{"compound": "the reaction CCO* → C2* + O* on Rh(111) precovered with 7.9 O per nm²", "system": "1.01 nm² cell", "method": "rev-vdW-DF2", "remark": "the layer rearranges into a higher form than its reference, and a lower one may exist; the search may have missed a lower arrangement of the layer", "carbon-oxygen distance in the activated complex (bond being broken) [Å]": 1.90, "magnitude of the imaginary vibrational wavenumber at the saddle point, slab kept rigid [cm^-1]": 471, "net charge on the adsorbate at the saddle point (Bader partitioning) [e]": -1.01, "E_ZPE(TS) − E_ZPE(IS) [eV]": -0.09}